Computed values

When CuGe2Pt in Pnnm is calculated with r²SCAN (remark: doubtful: it includes the strain energy of another functional's geometry), the heat of formation is -0.22 eV/atom.